First-principles data

SevenNet-l3i5+D3(BJ) (machine-learned potential) predicts that hexagonal Te$_2$Se (P6$_3$mc) (remark: doubtful: it relaxed to a cell whose proportions differ from the given one's by over 8%) has a volume of 28.0 Å³/atom.
PET-OMat-S (machine-learned potential) gives WHfTiS6 (P312) a volume of 19.6 Å³/atom.
DFT-LDA gives monoclinic Pb$_6$MgS$_7$ (C2/m) a hole mass (harmonic mean over directions) of 0.255 m_e.
r2SCAN+D3(BJ)+SOC predicts that substitutional Se on the N site (next to 4 Hf, 1 Nb and 1 Zr) in tetragonal NbZr$_3$HfN$_5$ (I4mm) (1 in 25) (remark: doubtful: it includes the strain energy of another functional's geometry) has a substitution energy of 4.40 eV.